First-principles data

RPBE//rev-vdW-DF2 predicts that adsorbed CHCHCHCHC on N/Ti-terminated TiN(100) (remark: the same calculation in rev-vdW-DF2 missed its lab check) has an E_form using CH4 gas and H2 gas as references of 9.15 eV.

rev-vdW-DF2 gives adsorbed Si2 on Co/Si-terminated CoSi(100) (remark: this method missed its lab check) an E_form using SiH4 gas and H2 gas as references of -0.93 eV.

DD-PBE0 predicts that interstitial O in amorphous In-Ga oxide (In:Ga = 1:2) (at a site where it rests at charge 0 as a peroxide ion, with O bonded to Ga at 1.95 Å, In at 2.36 Å, and O bonded to Ga at 1.91 Å, In at 2.17 Å, Fermi level at the conduction band minimum, against ½O2) (remark: a learned potential made the glass; not checked against measurements, and a related check on crystals missed; one site in one model; includes a lasting rearrangement of the glass) has an E_f (q = -2) of -2.26 eV.

r²SCAN+rVV10//rev-vdW-DF2 predicts that Ni(tmeda)Cl adsorbed on Ni(111) (tmeda: tetramethylethylenediamine) (remark: the same calculation in rev-vdW-DF2 missed its lab check; some starts fell apart, so it may be short-lived) has a formation energy E_f with respect to solid nickel and gaseous CH4, NH3, HCl and H2 of 3.30 eV.

RPBE//rev-vdW-DF2 predicts that COH adsorbed on the ScSi (010) face terminated by scandium and silicon (c axis shortest, b axis longest) (remark: the same calculation in rev-vdW-DF2 missed its lab check; the program warned about an electronic state; some starts fell apart, so it may be short-lived) has a formation energy w.r.t. CH4(g) + H2O(g) + H2(g) of 2.80 eV.

HISS gives an interstitial N2 molecule in amorphous In-Ga oxide (In:Ga = 2:1) (at a site beside a void where it rests at charge 0 as an N2 molecule, with N bonded to no metal, and N bonded to no metal, Fermi level at the conduction band minimum, against N2 gas) (remark: a learned potential made the glass; not checked against measurements; without dispersion; one site in one model) an E_f (q = 0) of 1.29 eV.

rev-vdW-DF2 gives Mo(NH)Br adsorbed on Mo/N-terminated β-Mo2N(001) (remark: this method missed its lab check) an energy of formation from Mo(s), HBr(g), NH3(g) and H2(g) of -1.83 eV.

optB88-vdW//rev-vdW-DF2 gives the cyclic adsorbate cyclo[CCHCHCHCH] on a Mo(110) slab (remark: the same calculation in rev-vdW-DF2 missed its lab check) an E_form using CH4 gas and H2 gas as references of 4.01 eV.